Within LDA, L12 Pt3Ag in Pm-3m is found to have a mean Fermi velocity of 4.202 10⁵ m/s.